Hf₂Rh₃Zr₃ (100) surface (Immm), 6.8 Å film | PBEsol | surface energy 2.26 J m-2
WGe2 (I4/mmm), Zr substituting for W, 1 in 9 | PET-MAD-S 1.6 (machine-learned potential) | energy of substitution -1.14 eV
C₂Ge₅Si₅ (P3m1), neutral Si vacancy (V(Si)) (next to 4 Si), 36-atom cell, from the pure elements | MS-B86bl (remark: doubtful: it includes the strain energy of another functional's geometry) | formation enthalpy 2.66 eV
PbSnS2 (C2/m), (010) surface, 8.2 Å film | PBEsol | calculated band gap E_g 1.21 eV [experiment: bulk PbSnS2 (Pnma): optical gap 1.05 eV]